Simulation summary

| crystal | space group | system | functional | remark | result |
|---|---|---|---|---|---|
| GaN | P63mc | recoiling N atom, wurtzite structure, bonded to 4 Ga, 192-atom cell at 0 K, kicked along [0.11 0.08 -0.19 -1], 10° from pointing at a bonded neighbour, on a line that passes 0.3 Å from the Ga atom 1.9 Å ahead, one trajectory after a recoil of 32.6 eV | r2SCAN molecular dynamics | - | potential energy relative to the perfect crystal at 293.44 fs 19.21 eV; potential energy relative to the perfect crystal at 437.3 fs 15.01 eV; potential energy relative to the perfect crystal at 658.34 fs 12.47 eV |
| Sb<sub>2</sub>Te<sub>3</sub> | - | primary knock-on antimony atom, tetradymite, CN = 6 (Te), 140-atom cell, T = 0 K, r2SCAN+rVV10 cell parameters, knock-on direction ≈3° off [0001] and 53° off the line to a bonded neighbour, straight path missing the Te atom 4.8 Å ahead by 2.2 Å, E<sub>PKA</sub> = 4.38 eV, single trajectory | PBEsol on r2SCAN geometries | not checked against measurements | maximum potential energy along the trajectory relative to the perfect crystal 3.10 eV |
| Si2N2O | - | recoiling Si atom, sinoite structure, axes c < b < a, bonded to 3 N and 1 O, 200-atom cell at 0 K, kicked along [-0.32 1 -0.84], 36° from pointing at a bonded neighbour, on a line that passes 1.0 Å from the O atom 3.6 Å ahead, one trajectory after a recoil of 61.6 eV | PBEsol on r2SCAN geometries | not checked against measurements | maximum potential energy along the trajectory relative to the perfect crystal 42.38 eV |
| GaSb | F-43m | recoiling Sb atom, bonded to 4 Ga, 144-atom cell at 0 K, kicked along [0.75 0.4 1], 54° from pointing at a bonded neighbour, on a line that passes 1.4 Å from the Sb atom 4.1 Å ahead, one trajectory after a recoil of 13.1 eV | HSE06 on r2SCAN geometries | not checked against measurements | maximum potential energy along the trajectory relative to the perfect crystal 12.38 eV |
| SiC | P63mc | recoiling C atom, 4H polytype, on one of the polytype's inequivalent sites, bonded to 4 Si, 192-atom cell at 0 K, kicked about 3° off [0001], 68° from pointing at a bonded neighbour, on a line that passes 0.2 Å from the Si atom 3.1 Å ahead, one trajectory after a recoil of 97.2 eV | r2SCAN molecular dynamics | - | potential energy relative to the perfect crystal at 2.28 fs 4.80 eV; potential energy relative to the perfect crystal at 3.15 fs 7.71 eV; potential energy relative to the perfect crystal at 4.93 fs 21.07 eV; potential energy relative to the perfect crystal at 7.28 fs 66.26 eV; potential energy relative to the perfect crystal at 10.55 fs 24.76 eV; potential energy relative to the perfect crystal at 16.06 fs 27.97 eV |